DFT results

Crystal & Symmetry & System & Theory & Average volume per atom [Å³/atom] \\
\hline
AgKS & Fddd, orthorhombic & - & r²SCAN+rVV10 & 28.0 \\
Rb3Re3AuAs3 & P63/m & - & r²SCAN+rVV10 & 28.1 \\
Nb2W7In & P4/mmm & no spin & r2SCAN & 16.9 \\
Ni4SnAsP2 & Pmn21 & - & r2SCAN & 13.9 \\
LiNa7Ge4O12 & P2/m, monoclinic & - & r2SCAN & 10.1 \\
HCl8As & P-1, triclinic & - & r²SCAN+rVV10 & 26.4 \\
LaPbO2Cl & I4mm, tetragonal & - & r²SCANh & 21.0 \\
Mo2NbB6 & P6/mmm, hexagonal & - & r2SCAN & 8.9 \\